Calculated properties

Al2AsGa2P3 in P3m1, no. 156, on the lattice of Ga2Al2P3Sb; HSE06; calculated smallest direct gap 1.716 eV
AgAs2In in P2/m, no. 10; BEEF-vdW; electronic density of states near the Fermi level (within about 0.2 eV) 0.398 states/eV per atom
FO3SeY in P2_1/m, no. 11, -1.5% uniaxial strain along [100]; PBEsol; lowest zone-center optical phonon frequency (negative if imaginary) 50.20 1/cm; average high-frequency dielectric constant 3.041; n_avg (long-wavelength limit, mean over directions) 1.744
RbScTe2 in P63/mmc, +0.8% biaxial strain in the (0001) plane; r2SCAN; cell length a 4.362 Å; c lattice constant 16.83 Å; mass density 4.618 g/cm^3; nearest-neighbor distance averaged over all atoms 3.143 Å; shortest Sc–X distance (X in the first shell) 2.980 Å; first-shell Sc bond distance (max.) 2.980 Å